C14H10N4O4 (space group P-1), external pressure of 0.5 GPa
functional: HSE06+D3
theoretical direct gap E_g,dir: 4.238 eV